Calculated properties

We ran a search for surface states (r2SCAN) on the barium hafnium oxide Ba3Hf2O7 (I4/mmm, #139) and found that its computed in-gap extent of occupied surface states above the bulk VBM is 0.02 eV.
When SrAs2O6 (P-31m) (face: (0 0 1)) is calculated with a search for surface states (r2SCAN), the computed in-gap extent of occupied surface states above the bulk VBM is 0.36 eV.
When monticellite (CaMgSiO4) (Pnma) is calculated with a search for surface states (r2SCAN), the computed in-gap extent of occupied surface states above the bulk VBM is 0.22 eV.
When SrSi2O5 (Cmce, #64) is calculated with a search for surface states (r2SCAN), the computed in-gap extent of occupied surface states above the bulk VBM is 0.01 eV.